Computed values

According to r2SCAN meta-GGA, the CuNa$_2$F$_4$ (10-2) surface [P2$_1$/c] (Na-terminated, with F beneath, from the bulk band edges) has an ionization energy of 5.28 eV.
At the r2SCAN meta-GGA level, aluminum diffusing interstitially in calcium difluoride (fluorite-type, q = +3) (remark: 2 of the search's elastic bands or relaxations gave no result, which could hide a lower path; this method missed its lab check) shows a migration barrier (in all three dimensions) of 1.90 eV.